Simulation summary

Within r²SCAN+U, RbUO3 (space group Pm-3m) is found to have an electrons per atom (filled shells, Rb 4p) of 5.9, a band centre from the valence band top (filled shells, Rb 4p) of -9.67 eV, an electrons per atom (filled shells, U 6d) of 1.6, a band centre from the valence band top (filled shells, U 6d) of -3.56 eV, an electrons per atom (filled shells, U 5f) of 2.5 and a band centre from the valence band top (filled shells, U 5f) of -1.42 eV.
Within r²SCAN+rVV10, Ag6TcCl12 (space group R-3) is found to have an electrons per atom (filled shells, Ag 4d) of 9.8, a band centre from the Fermi level (filled shells, Ag 4d) of -2.56 eV, an electrons per atom (filled shells, Tc 4d) of 5.2, a band centre from the Fermi level (filled shells, Tc 4d) of -3.51 eV, an electrons per atom (filled shells, Cl 3p) of 5.5 and a band centre from the Fermi level (filled shells, Cl 3p) of -3.07 eV.
Within DFT-r2SCAN, Pa9O2N14 (space group P-3) is found to have an electrons per atom (filled shells, Pa 6d) of 1.9, a band centre from the Fermi level (filled shells, Pa 6d) of -3.06 eV, an electrons per atom (filled shells, Pa 5f) of 1.6, a band centre from the Fermi level (filled shells, Pa 5f) of -1.38 eV, an electrons per atom (filled shells, O 2p) of 4.5 and a band centre from the Fermi level (filled shells, O 2p) of -4.32 eV.
KHg2MnCl8 (space group P-1) was studied in r²SCAN+U+rVV10, where its electrons per atom (filled shells, Cl 3p) equals 5.5 and its band centre from the valence band top (filled shells, Cl 3p) equals -1.82 eV.
Within r²SCAN+U+rVV10, CrSbF10 (space group P21/c) is found to have an electrons per atom (filled shells, Cr 3d) of 3.6, a band centre from the valence band top (filled shells, Cr 3d) of -4.49 eV, an electrons per atom (filled shells, Sb 5s) of 0.6, a band centre from the valence band top (filled shells, Sb 5s) of -7.55 eV, an electrons per atom (filled shells, Sb 5p) of 0.8 and a band centre from the valence band top (filled shells, Sb 5p) of -4.21 eV.
Within DFT-r2SCAN, Dion–Jacobson CsBa2Nb3O10 is found to have an electrons per atom (filled shells, O 2p) of 5.0 and a band centre from the valence band top (filled shells, O 2p) of -2.07 eV.
BiGaTeO6 (space group P312) was studied in DFT-r2SCAN, where its electrons per atom (filled shells, Bi 6s) equals 1.9, its band centre from the valence band top (filled shells, Bi 6s) equals -8.33 eV, its electrons per atom (filled shells, Bi 6p) equals 1.2, its band centre from the valence band top (filled shells, Bi 6p) equals -4.35 eV, its electrons per atom (filled shells, Ga 4s) equals 0.5 and its band centre from the valence band top (filled shells, Ga 4s) equals -6.46 eV.
RbNpVO6 (space group C2) was studied in r²SCAN+U, where its electrons per atom (filled shells, V 3d) equals 2.9, its band centre from the valence band top (filled shells, V 3d) equals -3.25 eV, its electrons per atom (filled shells, O 2p) equals 4.6 and its band centre from the valence band top (filled shells, O 2p) equals -2.35 eV.
NaSCN·2H2O (space group C2/c) was studied in r²SCAN+rVV10, where its electrons per atom (filled shells, C 2p) equals 2.1, its band centre from the valence band top (filled shells, C 2p) equals -3.78 eV, its electrons per atom (filled shells, O 2p) equals 5.0, its band centre from the valence band top (filled shells, O 2p) equals -4.45 eV, its electrons per atom (filled shells, N 2p) equals 3.7 and its band centre from the valence band top (filled shells, N 2p) equals -3.04 eV.
Within DFT-r2SCAN, Sr3Pt2Au2Ge4 (space group Immm) is found to have an electrons per atom (filled shells, Pt 5d) of 9.1, a band centre from the Fermi level (filled shells, Pt 5d) of -3.72 eV, an electrons per atom (filled shells, Au 5d) of 9.7, a band centre from the Fermi level (filled shells, Au 5d) of -5.10 eV, an electrons per atom (filled shells, Ge 4s) of 1.6 and a band centre from the Fermi level (filled shells, Ge 4s) of -8.94 eV.
Within r²SCAN+rVV10, Ba2Ca2Sb2O (space group I4/mmm) is found to have an electrons per atom (filled shells, O 2p) of 5.4 and a band centre from the valence band top (filled shells, O 2p) of -3.19 eV.
Within DFT-r2SCAN, OsSbS (space group P21/c) is found to have an electrons per atom (filled shells, Os 5d) of 7.1, a band centre from the valence band top (filled shells, Os 5d) of -2.56 eV, an electrons per atom (filled shells, Sb 5s) of 1.6, a band centre from the valence band top (filled shells, Sb 5s) of -9.32 eV, an electrons per atom (filled shells, Sb 5p) of 3.1 and a band centre from the valence band top (filled shells, Sb 5p) of -3.37 eV.